DFT results

HSE gives Cs2 F5 Tl1 (Cmcm) a calculated least direct gap of 5.11 eV.